Computed values

InTlK2Br6 (space group R3) / HSE06 hybrid DFT / calculated VBM–CBM gap: 2.98 eV
Zn11Nd3 (space group Immm) / r2SCAN meta-GGA (remark: 4f levels left out) / calculated VBM–CBM gap: 0.00 eV